Computed values

Ni2Ge3O8 (space group C2/m) by TASK -> magnetic moment per atom 0.31 μB/atom
cubic TiMnRuAl(1 1 0) surface (space group F-43m), 4.2 Å thick layer by PBEsol+SOC (remark: doubtful) -> magnetic moment per atom 0.65 μB/atom
monoclinic KOsOCl4 (space group C2/m), free-standing 2D crystal, 1L nanosheet by rVV10 (remark: doubtful) -> magnetic moment per atom 0.07 μB/atom
trigonal Ta2VO6 (space group P-31m) by TASK -> magnetic moment per atom 0.33 μB/atom
Hf4O, (010) film, about 14 Å thick, with Ti for the outermost Hf by r2SCAN -> magnetic moment per atom 0.33 μB/atom
orthorhombic Ti3MoAlCo (space group Amm2) by PBEsol -> magnetic moment per atom 0.03 μB/atom
orthorhombic FeCuSb2Te2 (space group Pmc2_1) by SOGGA (remark: not the ground state) -> magnetic moment per atom 0.42 μB/atom
monoclinic Ti2Cu3Ga (space group P2/m) by v2-sregTM -> magnetic moment per atom 0.34 μB/atom
ordered Zr0.5Ti0.5Mn2, (10-10)-oriented film, ca. 12 Å thick, outermost manganese exchanged for cobalt by r2SCAN (remark: doubtful) -> magnetic moment per atom 0.88 μB/atom
tetragonal ThCo2P2(1 0 0) surface (space group P4/nmm), 6.0 Å thick layer by HSE06 -> magnetic moment per atom 0.42 μB/atom
tetragonal Zr4CoAg(1 1 0) surface (space group P4/mmm), 4.5 Å thick layer by HSE06 (remark: doubtful: the cells may be in different spin or electronic states, so their differences needn't come from the stated change) -> magnetic moment per atom 0.06 μB/atom
trigonal Cr2PdTe6 (space group P-31m), free-standing 2D crystal, 1L nanosheet by LDA -> magnetic moment per atom 0.57 μB/atom
cubic MnNi2Zn(1 1 0) surface (space group Fm-3m), 4.0 Å thick layer by HSE06 -> magnetic moment per atom 1.39 μB/atom
RhCo (space group P4/mmm), (110) surface, 9.2 Å film by HISS (remark: doubtful: the run may have ended in a false, metastable or unconverged electronic or spin state) -> magnetic moment per atom 1.77 μB/atom
cubic TaCo2Al(1 1 0) surface (space group Fm-3m), 4.2 Å thick layer by PBEsol+SOC -> magnetic moment per atom 0.00 μB/atom
TmPd2Sn (space group Fm-3m), (110) surface, 4.7 Å film by PBEsol+SOC -> magnetic moment per atom 0.28 μB/atom